Simulation summary

r2SCAN+rVV10 gives the reaction Si-H* + Sb(NMe2)3 → Si-Sb(NMe2)2* + HNMe2 (ligand exchange on a hydrogen-ended surface) on Si(100)-(2×1), with one H on each dimer atom (1.18 nm² cell) a d(H–N) at the TS (bond formed) of 1.39 Å, a d(Sb–Si) at the TS (bond formed) of 3.84 Å, a R(Si-H) in the transition-state geometry, bond broken of 1.77 Å, a R(Sb-N) in the transition-state geometry, bond broken of 2.16 Å and a lower bound on the TS imaginary frequency of 1009 cm^-1. r2SCAN+rVV10 predicts that the reaction OH* → O* + H* (decomposition of an adsorbed fragment; the group's H moves to a surface N atom that is three or more bonds from its site, and its O atom bonds to a surface In atom that is two bonds from its site) at two bonded surface atoms (In-OH and N-H) on otherwise uncovered (10-10) surface of InN (1.61 nm² cell) has a d(H–N) at the TS (bond formed) of 1.14 Å, a d(O–In) at the TS (bond formed) of 3.69 Å, a R(O-H) in the transition-state geometry, bond broken of 1.44 Å and a lower bound on the TS imaginary frequency of 565 cm^-1. r2SCAN+rVV10 predicts that the reaction O-H* + (O)2Zr(NMe2)2* → (O)3Zr(NMe2)* + HNMe2 (later ligand exchange; following O-H* + Zr(NMe2)4 → O-Zr(NMe2)3* + HNMe2 and then O-H* + O-Zr(NMe2)3* → (O)2Zr(NMe2)2* + HNMe2; the grafted Zr is bonded to two O and one OH of the surface) on hydroxylated α-Al2O3(0001) with 15.3 bridging OH per nm² (1.37 nm² cell) has a TS bond length of the new H-N bond of 1.42 Å, a saddle-point distance R(O···H) of the bond broken in the reaction of 1.12 Å, a saddle-point distance R(Zr···N) of the bond broken in the reaction of 2.26 Å and a TS imaginary frequency (lower bound) of 479 cm^-1.